Simulation summary

compound & space group & functional & calculated band-gap energy [eV] \\
\hline
Pb2NiMoO6 & Fm-3m, cubic & LDA+U & 1.69 \\